GGA-PBEsol gives In4IrRh3 [Im-3m] a volume of 16.3 Å³ per atom.
PBEsol+DMFT gives AlRuTa [I4mm] (fixed MoRuAl cell) a calculated band gap of 0.00 eV.